{"formula": "elementary step OH* + * → H* + O* on Ir(211) with 9.1 O/nm² pre-adsorbed", "case": "surface cell area 1.09 nm²", "xc": "rev-vdW-DF2", "remark": "this method missed its lab check on clean surfaces' barriers; the layer rearranges into a higher form than its reference, and a lower one may exist; the layer has a lower arrangement that the search missed; the search may have missed a lower arrangement of the layer", "Ea from the adsorbed reactant [eV]": 1.28}
{"formula": "the reaction RhCl(PF3)2* → RhCl(PF3)* + PF3* on Rh(211) precovered with 7.9 CH3 per nm²", "case": "1.78 nm² cell", "xc": "rev-vdW-DF2", "remark": "this method missed its lab check on clean surfaces' barriers; the layer rearranges into a higher form than its reference, and a lower one may exist; a pose with a barely broken bond is lower; an adsorbed state may be short-lived; the search may have missed a lower arrangement of the layer; only an estimate, as no saddle converged", "Ea from the adsorbed reactant [eV]": 0.14}
{"formula": "reaction TiCpCl3* → Ti(cyclo[CCHCHCHCH])Cl3* + H* on Al-terminated Al3Ti(110) precovered with 5.0 C2H5 per nm²", "case": "surface cell area 1.4 nm²", "xc": "r2SCAN+rVV10//rev-vdW-DF2", "remark": "the same calculation in rev-vdW-DF2 missed its lab check on clean surfaces' barriers; the layer rearranges into a higher form than its reference, and a lower one may exist", "Ea from the adsorbed reactant [eV]": 2.29, "transition-state energy referenced to the vapour-phase reactant [eV]": 1.79}
{"formula": "the reaction Mo(NH3)P(PF3)3* → Mo(NH3)P(PF3)2* + PF3* on Mo/N-terminated β-Mo2N(001)", "xc": "r2SCAN+rVV10//rev-vdW-DF2", "remark": "the same calculation in rev-vdW-DF2 missed its lab check", "Ea from the adsorbed reactant [eV]": 1.12}
{"formula": "Zn(C2H5)2* → Zn(C2H5)* + C2H5* on Mo(110) precovered with 8.0 Cl atoms/nm²", "case": "surface cell area 1.12 nm²", "xc": "rev-vdW-DF2", "remark": "this method missed its lab check on clean surfaces' barriers; the layer rearranges into a higher form than its reference, and a lower one may exist; the saddle has no imaginary mode on a rigid slab", "Ea from the adsorbed reactant [eV]": 0.26}
{"formula": "the reaction Al(CH3CH(CH2)CH3)2(Cp)* → Al(CH3CH(CH2)CH3)(Cp)* + CH3CH(CH2)CH3* on Al-terminated Ni2Al3(10-11)", "xc": "r2SCAN+rVV10//rev-vdW-DF2", "remark": "the same calculation in rev-vdW-DF2 missed its lab check; an adsorbate's ring lies on the surface, and has nearly left its metal", "Ea from the adsorbed reactant [eV]": 0.37}
{"formula": "the reaction Ni(CH2CHCH2)(Cp)* → Ni(CH2CHCH2)* + (Cp)* on Si-terminated NiSi2(111) precovered with 5.2 CH3 per nm²", "case": "1.15 nm² cell", "xc": "r2SCAN+rVV10//rev-vdW-DF2", "remark": "the same calculation in rev-vdW-DF2 missed its lab check on clean surfaces' barriers; DFT didn't follow the whole path", "Ea from the adsorbed reactant [eV]": 0.71, "transition-state energy referenced to the vapour-phase reactant [eV]": -0.20}
{"formula": "the reaction Ru(PhEt)(chd)* → Ru(chd)* + PhEt* on Ru(10-15) precovered with 11.8 H per nm²", "case": "1.69 nm² cell, PhEt: ethylbenzene, chd: 1,3-cyclohexadiene", "xc": "optB88-vdW//rev-vdW-DF2", "remark": "the same calculation in rev-vdW-DF2 missed its lab check on clean surfaces' barriers; an adsorbate's ring lies on the surface, and has nearly left its metal; the barrier may be too high, as the path starts above the reactants' lowest state", "Ea from the adsorbed reactant [eV]": 0.39}
{"formula": "the reaction CH3CH2CH2CH* → CH3CH2CH2C* + H* on Al/Cu-terminated η2-CuAl(001) (axes b < c < a)", "xc": "r2SCAN+rVV10//rev-vdW-DF2", "remark": "the same calculation in rev-vdW-DF2 missed its lab check", "Ea from the adsorbed reactant [eV]": 1.49}
{"formula": "reaction CO* → C* + O* on Al-terminated RuAl(100) precovered with 11.2 CO per nm²", "case": "surface cell area 1.07 nm²", "xc": "optB88-vdW//rev-vdW-DF2", "remark": "the same calculation in rev-vdW-DF2 missed its lab check on clean surfaces' barriers; the surface itself rearranges", "Ea from the adsorbed reactant [eV]": 2.24, "transition-state energy referenced to the vapour-phase reactant [eV]": 2.13}
{"formula": "HCl dissociation (HCl* → Cl* + H*) on TaSi2(10-12), Si terminated, at a Cl precoverage of 9.2 per nm²", "case": "surface cell area 1.53 nm²", "xc": "rev-vdW-DF2", "remark": "this method missed its lab check on clean surfaces' barriers; the surface itself rearranges; the layer has a lower arrangement that the search missed; the layer rearranges into a higher form than its reference, and a lower one may exist; may include a further rebuilding of the surface; the layer is metastable", "Ea from the adsorbed reactant [eV]": 1.25}
{"formula": "the reaction SiH2CH3* → SiHCH3* + H* on Si-terminated HfSi(210) (axes b < c < a)", "xc": "rev-vdW-DF2", "remark": "this method missed its lab check", "Ea from the adsorbed reactant [eV]": 0.27}
{"formula": "Al(CH3)2Cl* → Al(CH3)2* + Cl* on Al/Sc-terminated Al3Sc(111) with 8.6 preadsorbed CH3 per nm²", "case": "surface cell area 1.16 nm²", "xc": "optB88-vdW//rev-vdW-DF2", "remark": "the same calculation in rev-vdW-DF2 missed its lab check on clean surfaces' barriers", "Ea from the adsorbed reactant [eV]": 1.45, "transition-state energy referenced to the vapour-phase reactant [eV]": 0.64}
{"formula": "ALD surface step Ti(CH3C(CH3)O)* → Ti* + CH3C(CH3)O* on the Si/Ti-terminated Ti5Si3(0001) slab", "xc": "optB88-vdW//rev-vdW-DF2", "remark": "the same calculation in rev-vdW-DF2 missed its lab check", "Ea from the adsorbed reactant [eV]": 0.56}
{"formula": "MoOBr* → MoBr* + O* on the Si-terminated (10-11) surface of hexagonal MoSi2", "xc": "optB88-vdW//rev-vdW-DF2", "remark": "the same calculation in rev-vdW-DF2 missed its lab check", "Ea from the adsorbed reactant [eV]": 0.42}
{"formula": "reaction SiF* → F* + Si* on Si-terminated ZrSi2(021) (axes c < a < b)", "xc": "r2SCAN+rVV10//rev-vdW-DF2", "remark": "the same calculation in rev-vdW-DF2 missed its lab check", "Ea from the adsorbed reactant [eV]": 1.29}